Simulation summary

Task: estimate the r²SCAN+rVV10 result for the (100) potassium tetrafluoroaluminate surface (I-4m2) (slab thickness = 7.3 Å).
Answer: E_vac − E_CBM 2.00 eV

Q: What does r²SCAN+rVV10 give for Cl substituting for F in CaF2 (Fm-3m) (1 in 32)?
A: The calculated largest energy gap near the Fermi level is 7.019 eV and the calculated electronic gap between occupied and empty levels is 7.019 eV.
In experiments on undoped CaF2 (Fm-3m), the band gap is 12.1 eV (bulk).

Q: What does GGA-PBE give for the (001) rutile hafnium oxide surface (slab thickness = 6.4 Å)?
A: The calculated direct band gap is 4.327 eV.
Experimentally, bulk HfO2 (phase not stated) has a smallest direct gap of 5.9 eV.

Q: What does GGA-PBE give for the (11-20) CdHgS2 surface (R3m) (slab thickness = 6.3 Å)?
A: The calculated direct band gap is 1.285 eV.

Q: What does GGA-PBEsol give for a neutral vacant Ge site (VGe) (site 1 of 7) in Ge7Si3 (Cm) (30-atom supercell, Ge-rich conditions)?
A: The E_form is 2.14 eV.

Task: estimate the GGA-PBE result for carbon dioxide (P6_222).
Answer: formation energy per atom -0.61 eV per atom

Task: estimate the LAK result for a neutral Cs-on-K antisite defect (CsK) in CsKCl2 (P2_1/m) (32-site supercell).
Answer: calculated largest energy gap near the Fermi level 5.061 eV and calculated electronic gap between occupied and empty levels 5.061 eV

Q: What does PBE0@PBE give for rock-salt ZnO (Fm-3m)?
A: The calculated direct band gap is 4.510 eV.
In experiments on ZnO (hexagonal, P63mc), the band gap is 3.35 eV.